Calculated properties

crystal, system, method, average AIM (Bader) charge of Zr [e], average AIM (Bader) charge of O [e]
m-ZrO2 (P21/c), "clamped to the polar phase's (011) plane at +2% biaxial strain, in its own lowest orientation", r2SCAN+rVV10, 2.68, -1.34